Within r2SCAN, La₂Ru₃Al in P6₃/mmc is found to have a V_zz(La) of 4.08 ×10²¹ V/m², a La quadrupolar asymmetry parameter η_Q of 0.00, a La quadrupolar coupling constant C_Q (absolute value) of 20.3 MHz, a highest ν_NQR(La) of 4.35 MHz, a V_zz(Ru) of -6.65 ×10²¹ V/m² and a Ru quadrupolar asymmetry parameter η_Q of 0.62.